Q: What does TM give for a neutral W interstitial in Nb3WAl2C2 (space group P3m1) (32-atom cell)?
A: The electronic density of states near the Fermi level (within about 0.4 eV) is 0.418 states/eV per atom.

Task: estimate the HISS result for Sc$_2$Zr$_3$Zn$_2$ (space group R3m).
Answer: electronic density of states near the Fermi level (within about 0.4 eV) 0.429 states/eV per atom

Q: What does r²SCAN+rVV10 give for quadruple perovskite SrFe$_4$Cu$_3$O$_{12}$ (space group Im$\bar{3}$)?
A: The electronic density of states near the Fermi level (within about 0.4 eV) is 0.237 states/eV per atom, the DOS spin polarization near E$_F$ is 12.48 % and the maximum local spin moment is 3.248 μ_B.

Q: What does PBEsol give for Ga$_3$AlN$_2$Sb$_2$ (space group P1)?
A: The electronic density of states near the Fermi level (within about 0.4 eV) is 0.195 states/eV per atom.

Task: estimate the HSE06 result for Ba$_5$Sb$_3$ (space group P6$_3$/mcm).
Answer: electronic density of states near the Fermi level (within about 0.4 eV) 0.306 states/eV per atom

Task: estimate the r2SCAN result for TaWSe$_4$ (space group Pmma).
Answer: electronic density of states near the Fermi level (within about 0.4 eV) 0.431 states/eV per atom

Task: estimate the PBEsol result for Hg$_{\mathrm{In}}$ in Ca$_2$Au$_3$InAl$_4$ (space group P$\bar{4}$m2) (1 out of 4).
Answer: electronic density of states near the Fermi level (within about 0.4 eV) 0.414 states/eV per atom

Task: estimate the optB86b-vdW result for Zr$_{\mathrm{Cu}}^{0}$ in ZrRhCuSi$_2$ (space group I$\bar{4}$m2) (25-atom supercell).
Answer: electronic density of states near the Fermi level (within about 0.4 eV) 0.354 states/eV per atom

Q: What does r²SCAN+D3(BJ) give for V$_{\mathrm{Sn}}^{0}$ (next to 1 Au and 1 Sn) in Sr$_3$AuSn$_3$ (space group P$\bar{1}$) (28-atom supercell)?
A: The electronic density of states near the Fermi level (within about 0.4 eV) is 0.302 states/eV per atom.

Task: estimate the HSE06 result for Mn substituting for Ru (site 3 of 3) in Ru6RhAl7 (space group P4/mmm) (16.7% Mn).
Answer: electronic density of states near the Fermi level (within about 0.4 eV) 0.391 states/eV per atom, DOS spin polarization near E$_F$ 12.60 %, total spin moment per cell 2.711 μ_B and maximum local spin moment 3.707 μ_B

Q: What does PBEsol give for V$_3$W$_2$Al (space group P4/mmm) (remark: doubtful: the average over energy may be far from the value at the Fermi level itself, and can even change the other way)?
A: The electronic density of states near the Fermi level (within about 0.4 eV) is 0.848 states/eV per atom.

Task: estimate the r²SCAN+SOC result for Ta$_{\mathrm{Y}}$ (14-fold site) in Y$_6$PtIn$_2$ (space group P$\bar{6}$2m) (1 out of 18).
Answer: electronic density of states near the Fermi level (within about 0.4 eV) 1.123 states/eV per atom

Task: estimate the r2SCAN result for Sc$_{\mathrm{Nb}}$ (4-fold site) in pentaniobium trisilicide (space group Fmmm) (1 out of 20).
Answer: electronic density of states near the Fermi level (within about 0.4 eV) 0.342 states/eV per atom

Task: estimate the HSE06 result for a neutral Mg-on-Al antisite in Mg2Au4AgAl (space group R-3m) (32-atom cell).
Answer: electronic density of states near the Fermi level (within about 0.4 eV) 0.218 states/eV per atom

Task: estimate the rev-vdW-DF2 result for Mg$_{\mathrm{Ca}}$ (next to 6 Ca and 8 Pd) in Ca$_3$LaPd$_4$ (space group P4/mmm) (1 out of 12) (remark: doubtful).
Answer: electronic density of states near the Fermi level (within about 0.4 eV) 0.405 states/eV per atom

Task: estimate the v2-sregTM result for Ca$_{\mathrm{i}}^{0}$ in Ca$_2$HfPt$_7$P$_3$ (space group I$\bar{4}$m2) (26-atom supercell).
Answer: electronic density of states near the Fermi level (within about 0.4 eV) 0.348 states/eV per atom